{"formula": "trigonal MgHg₂Se₃", "sg": "P3̄m1", "xc": "DFT-PBEsol", "volume [Å³ per atom]": 22.3}
{"formula": "monoclinic PdAu₂F₅", "sg": "C2/m", "case": "-1% uniaxial strain parallel to [100]", "xc": "rev-vdW-DF2", "volume [Å³ per atom]": 16.0}
{"formula": "C10H12P2O4", "sg": "P-1", "xc": "HSE06+D3(BJ)", "volume [Å³ per atom]": 10.6}
{"formula": "Zr2CoNi", "sg": "Amm2", "case": "-3% uniaxial strain along [001]", "xc": "PET-OMAD-S (machine-learned potential)", "volume [Å³ per atom]": 15.8}